Computed values

| crystal | space group | functional | bulk modulus B_0 [GPa] |
|---|---|---|---|
| AuPt2Zn intermetallic | P4/mmm | hybrid DFT (HSE06) | 193 |
| Ca2FeCo3Si2P2 | C2 | DFT (PBEsol) | 129 |
| CsRb2TlCl4 (cesium rubidium thallium chloride) | I4/mmm | PET-OMat-S+D3(BJ) (machine-learned potential) | 17 |
| GaB2NP2 | P3m1 | PET-OMAD-S (machine-learned potential) | 160 |
| Nb6Cd3Ag intermetallic | Amm2 | PET-MAD-S 1.6 (machine-learned potential) | 119 |
| CsCo2P2 (cesium cobalt phosphide) | I4/mmm | DFT (PBEsol) | 62 |
| Mg2AgAlSe4 (magnesium silver aluminum selenide) | I-42m | BEEF-vdW | 46 |
| NiAgTe (nickel silver telluride) | P4/nmm | DFT (PBEsol) | 97 |